Calculated properties

| Compound | Method | Remark | Result |
|---|---|---|---|
| amorphous Ga0.5Hf0.5O1.5N0.17 on GaN | dielectric-dependent PBE0 | a learned potential made the glass | calculated energy gap of the insulator 5.041 eV |
| palladium monosilicide–silicon(111) interface, with segregated Ca | r²SCAN with HSE06 band edges | this method failed its lab check | electron barrier height 0.10 eV; hole barrier height 1.01 eV |
| ruthenium(0001)/lithium phosphate (010) (lithiophosphate type) stack | r²SCAN+rVV10 with HSE06 band edges | - | electron barrier height 4.00 eV |
| Pnma trinickel boride (010)/Fm-3m aluminum(111) | r²SCAN+rVV10 | - | work of separation 4.58 J/m^2; minimum interfacial distance 2.22 angstrom; junction contact potential 0.79 eV |